First-principles data

Formula & Symmetry & Case & Theory & Remark & Result & measured \\
\hline
Pd2InSb & P21/c & (100) surface, 7.9 Å film & HSE06 & doubtful: it includes the strain energy of another functional's geometry & E_surf 1.09 J m⁻² & - \\
double perovskite Sr2AlTaO6 & Fm-3m & In substituting for Sr, 1 in 8 & mTASK & - & net spin magnetic moment per cell 1 μB; maximum local spin moment 0.518 μB & - \\
Fe₂Ni₇ & P6̄2m & - & PBEsol & - & N(E) within ~0.4 eV of E_F 1.078 states/eV per atom; DOS spin polarization near E_F -48.51 %; maximum local spin moment 2.661 μB & - \\
MgZr₂As₂ & P4/mbm & - & PET-OMAD-S (machine-learned potential) & - & G_Hill 68.53 GPa; E_Hill 168.5 GPa; elastic stiffness c11 160.7 GPa; elastic stiffness c12 69.22 GPa; elastic stiffness c13 67.89 GPa; elastic stiffness c33 210.3 GPa & - \\
(001) SrMg₂Rh surface & Cmcm & 4.0 Å thick & PET-OMAD-S (machine-learned potential) & - & E_surf 0.79 J m⁻² & - \\
cotunnite-type zirconium dioxide & Pnma & - & MACE-MPA-0 (machine-learned potential) & - & heat of formation -3.43 eV atom⁻¹ & ZrO2 (α, P21/c): formation enthalpy -1097.5 kJ/mol, or -3.7915 eV/atom (298 K) \\
cadmium selenide & R3m & neutral selenium vacancy (site 1 of 3), supercell size: 24 atoms, chemical potential limit: Se-rich & HSE06 & doubtful: it includes the strain energy of another functional's geometry & ΔE_f 3.12 eV & - \\
K₂NaAg₃C₆N₆ & P3̄1m & neutral silver vacancy, 36-atom host supercell & HSE06 & - & calculated widest DOS gap near the Fermi level E_F 2.775 eV; calculated occupied-unoccupied gap 0.689 eV; net spin magnetic moment per cell 1 μB; maximum local spin moment 0.216 μB & - \\